r2SCAN gives Pd6Mn2B (#123) a states at the Fermi level of 0.20 per eV per atom.